HSE predicts that the Nᵢ-Nᵢ associate in aluminum nitride (AlN) (charge -1, spin 1/2, about C1 symmetry, nucleus: Al with 5 N at 1.90 to 2.00 Å, 1.91 Å from the atom with the most spin) (remark: the sign means little, as η is near 1) has an e²qQ/h of ²⁷Al of -9.73 MHz and an asymmetry parameter η of 0.94.
HISS predicts that a normal Si–Si bond carrying an added O atom close to the Si(001)/SiO₂ interface (a-SiO₂ side of interface 2, d = 0.2 Å) (remark: one site in one model; one charge is only metastable; the same calculation in HSE06 missed its lab check) has a 0/-2 CTL with respect to the VBM of Si of 3.20 eV.
optB88-vdW//rev-vdW-DF2 predicts that COOH adsorbed on Rh(111) precovered with 1.9 (Cp) per nm² (1.57 nm² cell) (remark: the same calculation in rev-vdW-DF2 missed its lab check on clean surfaces; the clean surface's cell may differ in width) has a coverage-induced change in adsorption energy from the clean surface (positive if weaker) of -0.10 eV.
HSE gives interstitial N in monoclinic ZrO2 (P21/c) (net spin 0 μB at charge +5 and 1 μB at charge +4, in a metastable form at charge +5) (remark: a lower electronic state was found; one charge is never the lowest (negative U); an unsure charge correction; such values missed their lab check) a Franck–Condon shift d_FC in charge state +5, from the geometry of charge state +4 of 1.62 eV, a mean number of phonons emitted (Huang–Rhys factor) on relaxing in charge state +5 from the charge +4 geometry of 32, a ħΩ (charge +5, +5/+4 configuration coordinate) of 47 meV, a Franck–Condon shift d_FC in charge state +4, from the geometry of charge state +5 of 1.56 eV, a mean number of phonons emitted (Huang–Rhys factor) on relaxing in charge state +4 from the charge +5 geometry of 30 and a ħΩ (charge +4, +5/+4 configuration coordinate) of 48 meV.
r²SCAN gives an O atom (bonded to 1 In and 2 Zn; to 2 In and 2 Zn without the defect; 3.64 Å from the defect) at an O vacancy holding two H (charge +2; as one H on metal and a hydroxyl; the missing O was bonded to 1 In and 2 Zn; nearest metals Zn at 1.9 Å, Zn at 2.0 Å, In at 2.2 Å, Zn at 2.7 Å and Zn at 3.1 Å) in amorphous 5:1:6 indium-gallium-zinc oxide (remark: not checked against measurements; a learned potential made the glass; without the cell's charged background, about 0.2 eV higher per unit of positive charge; with the core hole its sign may differ) an O 1s binding energy shift in the initial-state approximation, relative to the O mean in the pristine film of -0.28 eV and an initial-state O 1s core-level shift (CLS) from the same atom's binding energy in the pristine structure of -0.01 eV.
HSE gives the point defect Pt(Si) in 4H-SiC (4H polytype, charge -1, spin 3/2, on the hexagonal site of Si, about C3v symmetry, nucleus: Si with 4 C at 1.87 to 1.89 Å, 6.19 Å from the atom with the most spin, mean of 3 alike) a Voronoi atomic spin population ρ of 0.004 electrons and a spin-up minus spin-down p occupation in the atom's PAW sphere of 0.001 electrons.
transition-state theory on r²SCAN+rVV10 gives the reaction Al-N + H2 → Al-H + H-N of one molecule with one Al-N bond in amorphous phase of Al₃O₃N (attack at Al with 3 O and 2 N nearest neighbors, breaking a typical 1.97 Å bond to N, which has 4 Al neighbors and bond angles of 88°, 98° and 124° with that bond) (remark: not checked against measurements; a learned potential made the glass; other bonds change too; the search is unsure in glasses with a metal; no tunnelling or back reaction) a log10 of the reaction rate constant k in s⁻¹ at 400 °C, starting from the molecular precursor state beside the bond of 0.9, a log₁₀ of the pseudo-first-order rate constant per bond in s⁻¹, in equilibrium with gas at 1 bar and 400 °C of -13.7, a log10 of the reaction rate constant k in s⁻¹ at 900 °C, starting from the molecular precursor state beside the bond of 6.0 and a log₁₀ of the pseudo-first-order rate constant per bond in s⁻¹, in equilibrium with gas at 1 bar and 900 °C of -5.1.
HISS predicts that an O vacancy with added 2 H near the interface of Al2O3 on As-terminated GaAs(001) (1.8 Å into the amorphous Al2O3 from interface 1, the upper As-terminated (001) face of GaAs against Al2O3) (remark: one site in one model; a metastable level in HSE06; the passivant doesn't stay bonded at the defect; its depth differs with its charge; the same calculation in HSE06 missed its lab check) has a thermodynamic charge transition level ε(+2/+1) referenced to the GaAs valence band maximum of 0.65 eV.
r²SCAN predicts that the point defect C(O) in hafnium zirconium oxide (HfZrO₄) (#7) (O position, neighbour shell 2 Hf + 2 Zr averaging 2.19 Å, spin moment 0 μB at q = +2, 1 μB at q = +1, metastable at q = +1) (remark: it has rearranged away from the named sites; one charge is never the lowest (negative U); this method missed its lab check) has an E(+2/+1) - E_VBM of 3.57 eV and an E_CBM - E(+2/+1) of 0.90 eV.
PBEsol ΔSCF on r²SCAN+rVV10 geometries gives a Hf atom (bonded to 3 N and 2 C, and to 2 O of the surface) of intact adsorbed HfCp(NMe2)3 on hydroxyl-covered monoclinic HfO₂(001) with a bridging OH density of 7.6 × 10¹⁴ cm⁻² (at a coverage of 0.95/nm²) (remark: not checked against measurements; partly dissociated, with a bond stretched by over 18%; at best metastable, as a reacted form is lower; less sure for a transition metal in a compound) a hafnium 4f7/2 binding energy minus that of hafnium bonded to 3 nitrogen and 5 carbon atoms in gaseous HfCp(NMe2)3 of 0.19 eV.
RPBE on r²SCAN geometries predicts that the point defect Ti(Ta) in tantalum nitride (Ta₄N₃) (#139) (defect rock-salt structure with ordered vacancies, lowest of the crystallographically distinct sites) (remark: not checked against measurements) has a heat of solution of titanium (references: bulk Ti and bulk Ta) of -1.40 eV.
RPBE on r²SCAN geometries gives Hf migration by the vacancy mechanism in Ni2Si (Pnma) (on Ni's site, paired with a vacancy of Ni, axes b < a < c) (remark: not checked against measurements) a binding energy of the solute–vacancy pair (positive values mean binding) of 0.37 eV.
HSE06 ΔSCF on HSE06+D3(BJ) geometries predicts that an S atom (bonded to 3 Mo at 2.36 to 2.37 Å; 3.2 Å from the defect's centre; 1.4 Å into the monolayer MoS2 from the other interface) at an S vacancy (charge -2; spin moment 2 μB; 1.6 Å into the monolayer MoS2 from the interface) in a stack of a-Al₂O₃-coated MoS₂ monolayer (remark: atoms' shifts narrowly missed their lab check; one small model of the interface; the mean of any spin-split line) has a S 2p core-level binding-energy shift relative to the mean line inside the defect-free monolayer MoS₂ of -1.04 eV.
HSE gives an H interstitial defect near the Al₂SiO₅–GaN(0001) interface (2.3 Å from interface 2 into the amorphous Al₂SiO₅ layer, N-polar GaN(000-1) in contact with a-Al₂SiO₅, +1 charge state bonded to 2 O, -1 charge state bonded to 1 Al) (remark: one site in one model) a net magnetic moment (spin only) in charge state -1 of 0.00 μ_B, a length of the shortest bond formed by the H atom, with Al, charge state -1 of 1.624 angstrom and an IAO charge of the H atom, charge state -1 of -0.27 e.
B3LYP-D4/C-PCM gives the aqueous cleavage of the Si-N bond of SiCl(OH)2-NHSiH3 (a cluster model of nitride with leftover Cl) by H2F3⁻ (3 added explicit waters, c(etchant) = 1 mol/L, along the associative path) (remark: this method missed its lab check; ωB97M-V's Si-N barriers are far below those from measured etch rates) a ΔG at 25 °C from the lower to the upper of the two points defining the ωB97M-V barrier of 41.9 kJ/mol.
r²SCAN on r²SCAN+rVV10 geometries predicts that one CH4 molecule in amorphous phase of GeSe₂ (at the minimum-energy site of one simulation cell, centre 3.27 Å from the closest atom of the guest-free glass, closest contact H···Se = 2.88 Å) (remark: not checked against measurements; a learned potential made the glass) has a dissolution energy (referenced to the free gas, negative if favorable) of 0.04 eV.
rev-vdW-DF2 predicts that the reaction HCOOH* → COOH* + H* on Ir(100) has a C-H separation at the saddle point for the dissociating bond of 1.18 angstrom, an imaginary frequency of the transition state (magnitude, rigid slab) of 348 cm^-1, a net Bader charge on the adsorbate in the activated complex of -0.24 e and a ΔE_ZPE‡ for the forward reaction of -0.08 eV.
r²SCAN predicts that a Zn atom (with a share of the trapped electrons; neighbours O at 1.95, 1.97 and 2.06 Å; nearest metal Zn at 2.52 Å; 4.14 Å from the defect) at interstitial H (charge -1; as a hydroxyl; nearest metals Zn at 2.3 Å, Zn at 2.4 Å, Zn at 2.6 Å, Ga at 2.6 Å and Zn at 2.6 Å) in Ga-Zn-O in the amorphous phase (Ga:Zn at. ratio 1:5) (remark: such values missed their lab check; a learned potential made the glass; metals trap two of the electrons, and in HSE06 such forms are almost never as stable as charge +1; includes a lasting rearrangement of the glass) has an electric quadrupole interaction constant C_Q(⁶⁷Zn) of 15.1 MHz and an electric field gradient asymmetry parameter of 0.74.
TASK on r²SCAN geometries gives AlSb (F-43m) with Ge replacing 3.12% of the Al atoms (5.4×10²⁰ cm⁻³) (periodically repeated neutral impurity, at the pure host's r2SCAN+rVV10 lattice constants, SOC not included) (remark: not checked against measurements) a germanium character of the conduction band edge of 4.0 % and a conduction band edge spin splitting (minority minus majority) of 0.033 eV.
HSE predicts that Ca on In's site in InAl3As4 (P-43m) (an ordered alloy) (remark: not converged with the cell's size; not checked against measurements) has an emission FWHM at 300 K for electron capture in charge state 0 of 0.29 eV.
PBEsol on HSE06 geometries gives the B(Si)-Hf(Si) associate in quartz (SiO₂) (#154) (charge 0, spin 1/2, about C1 symmetry, nucleus: O with 1 B at 1.49 Å and 1 Si at 1.65 Å, 2.09 Å from the atom with the most spin) an a_iso(¹⁷O) of -20.1 MHz, an electron–nuclear dipolar coupling constant T for ¹⁷O (A∥ = A_iso + 2T) of -64.1 MHz, an e²qQ/h for ¹⁷O of 7.64 MHz and a Voronoi atomic spin population ρ of 0.398 electrons.
HSE gives O interstitial near the amorphous HfO₂/amorphous Al₂O₃ interface (d = 0.9 Å from interface 2 into a-Al₂O₃, bonding: 2 O (q = +2), 2 Al + 2 Hf (q = -2)) (remark: one site in one model; a metastable level; the glass itself may hold the carrier; the defect moves or rebonds away from this site; not converged with the cell's size; its depth differs with its charge; this method missed its lab check; includes rebonding) a vertical defect level above the valence band edge of amorphous HfO₂, charge state +1 to 0 of 2.87 eV, a Franck-Condon relaxation energy in charge state 0 after the vertical transition from +1 of 2.42 eV and a mass-weighted structural difference between the equilibrium geometries in charge states +1 and 0 of 29.9 amu^½ Å.
ωB97X-D3(BJ) gives the gas-phase oxidative addition of H₂S to RhH(CO)₃ to form RhH₂(SH)(CO)₃ a Hirshfeld atomic charge on rhodium in reactant 1 of 0.07 e, a S–H bond length (reacting bond, second reactant) of 1.34 angstrom, a MBO(S–H) for the reacting bond in the second reactant of 0.99 and a Hirshfeld partial charge on the S atom of the second reactant of -0.13 e.
HSE predicts that vacancy-compensated Ag-doped HfO₂ (monoclinic, P21/c) with 6.25% Ag on cation sites and 4.69% vacancies on O sites (relaxed lattice parameters and positions (zero stress), one Hf₃₀Ag₂O₆₁ SQS, no configurational averaging) (remark: not checked against measurements) has a direction-averaged optical permittivity of 4.23.
rev-vdW-DF2//r²SCAN+rVV10 predicts that the reaction In(CH3)2* → InCH3* + CH3* (decomposition of an adsorbed fragment; the group's CH3 moves to a surface Ge atom that is three or more bonds from its site, and its In atom bonds to a surface Ge atom that is two bonds from its site) at the two atoms of one dimer (Ge-In(CH3)2 and Ge-CH3) on otherwise clean Ge(001)-2×1 (2.56 nm² cell) (remark: r2SCAN+rVV10 missed its lab check on barriers; the reference surface relaxed to a lower form) has an activation energy barrier (E_a) of 0.55 eV and a ΔE‡_rev of 1.18 eV.
r²SCAN on r²SCAN+rVV10 geometries predicts that 2H-WSe2 (P63/mmc) with F on 6.25% of the Se sites (2.0×10²¹ cm⁻³) (bulk layered crystal, periodic array of neutral dopants, at the undoped r2SCAN+rVV10 lattice, site symmetry m, no spin-orbit coupling) (remark: not checked against measurements; another form is close in energy, and other methods may prefer it) has a spin magnetic moment per dopant atom of 1 μ_B, an atom-resolved magnetic moment M(F) of 0.04 μ_B and a mag. moment on the atoms bonded to F of 0.81 μ_B.
rev-vdW-DF2 predicts that cyclo[CH₂CH₂CH₂CH₂CHCH]* + * → cyclo[CH₂CH₂CH₂CHCHCH]* + H* on Ti₅Si₃(0001) (Si/Ti-terminated) (remark: not checked against measurements; the program warned about an electronic state) has a reaction energy with each species adsorbed separately of -0.89 eV.
DD-PBE0 on HSE06 geometries gives N on O's site next to Ti on Mg's site in MgO (Fm-3m) (charge +2, spin 1/2, about C2v symmetry, nucleus: O with 1 Ti at 1.98 Å and 5 Mg at 2.14 to 2.28 Å, 2.81 Å from the atom with the most spin, mean of 4 alike) an a_iso(¹⁷O) of -3.10 MHz, an electron–nuclear dipolar coupling constant T for ¹⁷O (A∥ = A_iso + 2T) of -3.43 MHz, an e²qQ/h for ¹⁷O of -0.91 MHz and a Voronoi atomic spin population ρ of 0.017 electrons.
r²SCAN predicts that a Ga atom (neighbours O at 1.89, 1.92, 1.97 and 2.13 Å; H at 1.68 Å; nearest metal Ga at 3.02 Å; 1.68 Å from the defect) at an O vacancy with one H 3.6 Å away (charge -1; as H on metal; the missing O was bonded to 1 In and 2 Ga; the metals nearest to the vacant site are In at 1.5 Å, Ga at 1.7 Å, In at 2.5 Å, Ga at 3.0 Å and Ga at 3.3 Å) in In-Ga-O in the amorphous phase (In:Ga at. ratio 1:2) (remark: such values missed their lab check; a learned potential made the glass; metals trap two of the electrons, and in HSE06 such forms are almost never as stable as charge +1) has a quadrupole interaction constant C_Q of the ⁷¹Ga nucleus of -18.2 MHz and an electric field gradient asymmetry parameter of 0.76.
r²SCAN+rVV10 predicts that initially clean Cu₂O(111) with 7.3 adsorbed HBr molecules per nm² (surface unit cell of 1.24 nm²) (remark: a rebuilt layer, which a real surface needn't reach; from a provisional projection) has an average O-Cu back-bond ICOHP before surface modification (bonds that stay intact, surface O that receives 1 added H) of -3.04 eV and a post-modification mean ICOHP of surviving back bonds to Cu at surface O bonded to 1 added H of -2.29 eV.
DFT-LDA predicts that SnS₂ under PtSSe (S-Pt-Se from the bottom), AbC AcB-stacked bilayer (stacking sequence read from the bottom up, capital letters denote anions, lattice-matched by strain) (remark: not checked against measurements) has an interlayer separation measured between the facing planes of atoms of 2.764 angstrom, a potential step (top vacuum minus bottom vacuum) of 683.9 mV, a rigid-layer shear mode frequency of 17.9 cm^-1 and a rigid-layer breathing mode frequency of 33.3 cm^-1.
HSE06 ΔSCF on r²SCAN geometries predicts that the O atom (of those within 4 Å) whose 1s level changes most at an O vacancy (charge +2) in amorphous In-Ga-Zn oxide (In:Ga:Zn = 4:2:3) (remark: not checked against measurements; a learned potential made the glass; some sites aren't minima in HSE06; some sites include a lasting rearrangement of the glass) has a 1-sigma scatter of the oxygen 1s core-electron binding energy shift (ΔCEBE) across 24 sites of 0.58 eV.